r2SCAN+rVV10 predicts that the reaction O-GaEt2* + O → O-GaEt(CH2CH2)* + OH (hydrogen abstraction by a radical; following O-H* + GaEt3 → O-GaEt2* + C2H6; the grafted Ga is bonded to one O and one OH of the surface) on α-cristobalite SiO2(101) with 4.9 single silanols per nm² (1.63 nm² cell) has a top of the slab's occupied states referenced to vacuum before the step of -6.14 eV, a lowest unoccupied orbital energy of the unreacted slab on the vacuum scale of -1.47 eV, a position of the slab's highest filled level on the vacuum scale following the reaction and release of any volatile product of -4.27 eV and a vacuum-referenced LUMO level of the slab after the step and desorption of any gaseous product of -1.98 eV.